First-principles data

When PdNi₂Al [No. 123] (at a pressure of 2.5 GPa) is calculated with r2SCAN meta-GGA, the change in cell volume is -1.254 %.